Computed values

AgCu7O4 in C2/m, +4.5% (001) biaxial strain, out-of-plane dimension fixed / PBEsol / average distance from each atom to its closest neighbor: 1.898 Å / minimum distance from O to its nearest neighbors: 1.836 Å / longest O bond length in the first coordination shell: 1.913 Å
CuAlAsCl in R3m, +2.4% (0001) biaxial strain, out-of-plane dimension fixed / PBEsol / average distance from each atom to its closest neighbor: 2.333 Å / minimum distance from Al to its nearest neighbors: 2.358 Å / longest Al bond length in the first coordination shell: 2.437 Å